Calculated properties

LDA run on Ge2SbGaTe5 [P3m1], +3% biaxial strain in the (0001) plane, other dimensions held finished: E_strained − E_unstrained = 17.31 meV per atom, ⟨σ_∥⟩ (tension positive) = 3.222 GPa
MACE-MPA-0 (machine-learned potential) run on AlGa5As6 [C222, no. 21], (001) plane strained biaxially by +2% finished: E_strained − E_unstrained = 4.881 meV per atom, ⟨σ_∥⟩ (tension positive) = 1.605 GPa
PBEsol run on anatase TiO2 [I41/amd], -1% biaxial strain in the (110) plane finished: E_strained − E_unstrained = 1.681 meV per atom, ⟨σ_∥⟩ (tension positive) = -2.178 GPa
PBE+D3(BJ) run on CuAu-ordered Ga0.5Al0.5N, (110) plane strained biaxially by -1.5% finished: E_strained − E_unstrained = 4.219 meV per atom, ⟨σ_∥⟩ (tension positive) = -4.065 GPa
PET-OMat-S (machine-learned potential) run on tetragonal perovskite SnSrO3, uniaxial [001] strain of +2.25%, laterally clamped finished: E_strained − E_unstrained = 5.443 meV per atom, longitudinal stress in uniaxial tension (+) or compression (−) = 5.444 GPa
EAM (force field) run on Au2Ag [Immm, no. 71], (001) plane strained biaxially by -4.5% finished: E_strained − E_unstrained = 37.99 meV per atom, ⟨σ_∥⟩ (tension positive) = -7.286 GPa
GFN1-xTB (tight binding) run on Pt7Li [Fm-3m, no. 225], uniaxial [110] strain of +1.6%, laterally clamped finished: E_strained − E_unstrained = 3.488 meV per atom, longitudinal stress in uniaxial tension (+) or compression (−) = 3.307 GPa
PET-MAD-S 1.6 (machine-learned potential) run on TaNbO5 [P21/m], +1.6% biaxial strain in the (001) plane finished: E_strained − E_unstrained = 5.066 meV per atom, ⟨σ_∥⟩ (tension positive) = 3.489 GPa
EAM (force field) run on Al2Pt [I4/mmm, no. 139], (001) plane strained biaxially by -1% finished: E_strained − E_unstrained = 1.207 meV per atom, ⟨σ_∥⟩ (tension positive) = -1.214 GPa
MACE-MPA-0 (machine-learned potential) run on cotunnite-type BaI2, (001) plane strained biaxially by +3% finished: E_strained − E_unstrained = 6.319 meV per atom, ⟨σ_∥⟩ (tension positive) = 0.703 GPa
PET-OMAD-S+D3(BJ) (machine-learned potential) run on β-InSe [P63/mmc, no. 194], (0001) plane strained biaxially by -4.5% finished: E_strained − E_unstrained = 31.32 meV per atom, ⟨σ_∥⟩ (tension positive) = -4.423 GPa
PBEsol run on RuTiO3 [R3c, no. 161], (0001) plane strained biaxially by -3% finished: E_strained − E_unstrained = 15.05 meV per atom, ⟨σ_∥⟩ (tension positive) = -8.501 GPa
optB88-vdW run on InAlPSb [Pmm2], +0.75% uniaxial strain along [100] finished: E_strained − E_unstrained = 0.386 meV per atom, longitudinal stress in uniaxial tension (+) or compression (−) = 0.581 GPa
PBEsol run on Cd2MgSeTe2 [P3m1, no. 156], -2.4% [1-100] uniaxial strain finished: E_strained − E_unstrained = 2.430 meV per atom, longitudinal stress in uniaxial tension (+) or compression (−) = -0.943 GPa
PBEsol run on tetragonal BaTiO3 [P4mm], +2% biaxial strain in the (001) plane, other dimensions held finished: E_strained − E_unstrained = 11.73 meV per atom, ⟨σ_∥⟩ (tension positive) = 7.403 GPa
PET-MAD-S 1.6 (machine-learned potential) run on ordered Hf0.5Zr0.5O2 [Pc, no. 7], -4.5% (001) biaxial strain, out-of-plane dimension fixed finished: E_strained − E_unstrained = 87.03 meV per atom, ⟨σ_∥⟩ (tension positive) = -30.52 GPa
LDA run on ordered Mg0.5Zn0.5O [P-4m2, no. 115], (100) plane strained biaxially by +1.2% finished: E_strained − E_unstrained = 2.453 meV per atom, ⟨σ_∥⟩ (tension positive) = 2.786 GPa
PBEsol run on MgCdGa4O8 [F-43m], +1% uniaxial strain along [110] finished: E_strained − E_unstrained = 0.557 meV per atom, longitudinal stress in uniaxial tension (+) or compression (−) = 1.761 GPa
PET-OMat-S (machine-learned potential) run on VW2N3 [R32], +2.4% biaxial strain in the (0001) plane, other dimensions held finished: E_strained − E_unstrained = 27.57 meV per atom, ⟨σ_∥⟩ (tension positive) = 17.57 GPa
PBE run on InGaS3 [R-3], -0.75% uniaxial strain along [0001] finished: E_strained − E_unstrained = 0.370 meV per atom, longitudinal stress in uniaxial tension (+) or compression (−) = -0.762 GPa
PBE run on MoNa2O4 [Fd-3m, no. 227], +1.5% (111) biaxial strain, out-of-plane dimension fixed finished: E_strained − E_unstrained = 1.919 meV per atom, ⟨σ_∥⟩ (tension positive) = 1.648 GPa
PBEsol run on trigonal Cr2NaK3O8, (10-10) plane strained biaxially by -1% finished: E_strained − E_unstrained = 0.899 meV per atom, ⟨σ_∥⟩ (tension positive) = -0.691 GPa
PET-OMAD-S (machine-learned potential) run on ilmenite-type LiNbO3 [R-3], +2.4% biaxial strain in the (10-10) plane, other dimensions held finished: E_strained − E_unstrained = 6.836 meV per atom, ⟨σ_∥⟩ (tension positive) = 3.885 GPa
r2SCAN+D3(BJ)-ATM run on ZnBaOS [Cmcm, no. 63], uniaxial [100] strain of -3%, laterally clamped finished: E_strained − E_unstrained = 8.150 meV per atom, longitudinal stress in uniaxial tension (+) or compression (−) = -4.658 GPa
LDA run on SiGe [R-3m], +1.5% uniaxial strain along [0001], other dimensions held finished: E_strained − E_unstrained = 2.523 meV per atom, longitudinal stress in uniaxial tension (+) or compression (−) = 2.596 GPa
Tersoff (force field) run on GeSi2 [P-3m1, no. 164], +1.2% [1-100] uniaxial strain finished: E_strained − E_unstrained = 1.338 meV per atom, longitudinal stress in uniaxial tension (+) or compression (−) = 1.718 GPa
PBEsol run on Ga4PAs2Sb [Pm], -1% biaxial strain in the (100) plane finished: E_strained − E_unstrained = 2.447 meV per atom, ⟨σ_∥⟩ (tension positive) = -1.569 GPa
MACE-MPA-0 (machine-learned potential) run on CuBa2Tl2O6 [I4/mmm, no. 139], (100) plane strained biaxially by +1.5% finished: E_strained − E_unstrained = 2.962 meV per atom, ⟨σ_∥⟩ (tension positive) = 1.876 GPa
MACE-MPA-0 (machine-learned potential) run on BaPb2Sn3O9 [P4/mmm], +1% biaxial strain in the (001) plane finished: E_strained − E_unstrained = 2.362 meV per atom, ⟨σ_∥⟩ (tension positive) = 2.611 GPa
PET-OMat-S+D3(BJ) (machine-learned potential) run on In3GaTeSe3 [P3m1], +2.4% biaxial strain in the (0001) plane finished: E_strained − E_unstrained = 7.670 meV per atom, ⟨σ_∥⟩ (tension positive) = 1.651 GPa
SevenNet-l3i5+D3(BJ) (machine-learned potential) run on ordered Si0.5Ge2.5N4 [Pm, no. 6], +1.6% (001) biaxial strain, out-of-plane dimension fixed finished: E_strained − E_unstrained = 8.014 meV per atom, ⟨σ_∥⟩ (tension positive) = 6.440 GPa
PBE run on MoWGeSi3 [Amm2, no. 38], uniaxial [100] strain of +3%, laterally clamped finished: E_strained − E_unstrained = 15.28 meV per atom, longitudinal stress in uniaxial tension (+) or compression (−) = 11.32 GPa